| crystal | symmetry | case | theory | result |
|---|---|---|---|---|
| Ta4WRu | - | (110)-oriented film, ~9 Å thick, outermost Ru replaced by Fe | r2SCAN | electronic density of states near the Fermi level (within about 0.2 eV) 0.706 states/eV per atom |
| Sc5Co2 | No. 15 | (001) slab, 12.6 Å slab | r2SCAN | electronic density of states near the Fermi level (within about 0.2 eV) 1.004 states/eV per atom |
| MnGeS4 | No. 12 | - | r2SCAN | electronic density of states near the Fermi level (within about 0.2 eV) 0.117 states/eV per atom; spin polarisation near the Fermi level 15.88 %; highest spin magnetic moment among all atomic sites 3.115 μB |
| TiNb2Si2 | P4/mbm | (101) surface, 9.2 Å film | LDA | electronic density of states near the Fermi level (within about 0.2 eV) 0.591 states/eV per atom |